Simulation summary

An In atom (neighbours O at 2.09, 2.09, 2.14, 2.18 and 2.21 Å; nearest metal Ga at 3.25 Å; 2.48 Å from the defect) at interstitial H (charge +1; as a hydroxyl; nearest metals Zn at 2.4 Å, In at 2.5 Å, Zn at 2.6 Å, Ga at 2.8 Å and Zn at 3.5 Å) in non-crystalline In–Ga–Zn oxide with [In]:[Ga]:[Zn] = 1:3:2 was studied in HSE06 ΔSCF on r2SCAN geometries (remark: not checked against measurements; a learned potential made the glass; without the cell's charged background, about 0.2 eV higher per unit of positive charge), where its In 3d binding energy relative to the average for indium in the defect-free film equals 0.40 eV. Within PBEsol on HSE06 geometries, substitutional tungsten on the hafnium site neighboring substitutional sulfur on the oxygen site in baddeleyite-type hafnium oxide (charge 0, spin 1, on the O site with 3 Hf at a mean 2.08 Å, about C1 symmetry, nucleus: W with 6 O at 2.07 to 2.18 Å and 1 S at 2.28 Å, part of the defect and with the most spin) (remark: transition-metal guests' couplings missed their lab check; the orbital term is left out, and may be large; the isotropic part lacks core polarization) is found to have a ¹⁸³W anisotropic HFCC (A∥ − A_iso)/2 of 9.69 MHz. The band of the wag of BH2 bonded to Si (one mode per cell) at the reacting site after the step BH3(g) → BH2* + H* (at two neighbouring top atoms (bare Si and bare Si)) on otherwise H-saturated Si(111) surface (A_cell = 1.2 nm²) was studied in rev-vdW-DF2 (remark: the product may have lower forms), where its harmonic frequency equals 846 cm-1. Within DFT-r2SCAN, an In atom (bonded to 5 O; 2.56 Å from the defect) at interstitial H (charge +1; as a hydroxyl; nearest metals Ga at 2.4 Å, In at 2.6 Å, Ga at 2.7 Å, Ga at 2.9 Å and Ga at 3.0 Å) in non-crystalline In-Ga oxide of metal composition In:Ga = 1:5 (remark: such values missed their lab check, which had only other elements; a learned potential made the glass) is found to have a ¹¹⁵In quadrupole coupling C_Q (eQV_zz/h) of 184 MHz and an asymmetry parameter η of the electric field gradient tensor of 0.84. Within binary-encounter-Bethe (BEB) theory on Hartree-Fock orbitals with an ωB97M-V threshold, gaseous SeHPh (name: hydrido(phenyl)selenium) (remark: this method missed its lab check) is found to have a peak electron-impact TICS of 16.8 Å². dissociation of adsorbed CH3C(CH)O into CH3CCH* and O* on Al-terminated NiAl(100) was studied in RPBE//rev-vdW-DF2 (remark: not checked against measurements), where its ΔE of reaction with adsorbates at infinite separation equals -0.67 eV. Within ωB97M-V//ωB97X-D3(BJ), Co(CO)2(NO)·py(g) → Co(CO)2(NO)(g) + py(g) (py: pyridine) (remark: not checked against measurements; spin-contaminated) is found to have a ΔE_diss(0 K) of 1.07 eV. Within rev-vdW-DF2, the surface dissociation step H2(ad) → 2 H(ad) on iridium(111) with a pre-existing nitrogen coverage of 5.8 atoms per nm² (lateral cell area: 1.03 nm²) (remark: not checked against measurements; a stray imaginary mode, so a lower structure may lie near) is found to have a ΔE of reaction with adsorbates at infinite separation of -0.85 eV.